First-principles data

formula & case & method & remark & N 1s binding energy (referenced to the vacuum level of the adsorbate-free surface, calibrated to one measured line) [eV] & N 1s chemical shift referenced to the substrate's own N 1s line [eV] & final-state contribution to the N 1s core-level shift relative to the substrate peak [eV] \\
\hline
β-Si$_{3}$N$_{4}$(10$\bar{1}$0) (4.5 NH$_{2}$/nm², 4.5 NH/nm²) & surface N atom (bonded to 2 H, and to O of the adsorbate; donating an H bond to N; 0.6 Å above the adsorbate-free surface's top heavy atom) beside reacted O3 (split into H2NO (with NH2 from the slab, with no bond to the surface) and O2 (on Si)), at a coverage of 0.76/nm² & r2SCAN ΔSCF on r2SCAN+rVV10 geometries & its lab check passed, but had no case like this; other products may be lower; less sure, as electrons probably drifted into a level that the hole pulls down & 405.14 & 3.80 & 0.39 \\